According to PET-MAD-S 1.6 (machine-learned potential), GeSb2S4 (#160) (remark: doubtful: it includes the strain energy of another functional's geometry) has an energy difference ΔE with respect to the I-4m2 phase of -61.63 meV/atom. According to RPA@PBEsol, RhCo2Fe (#25) (remark: not the ground state; doubtful: it includes the strain energy of another functional's geometry) has an energy difference ΔE with respect to the I-4m2 phase of -17.32 meV/atom.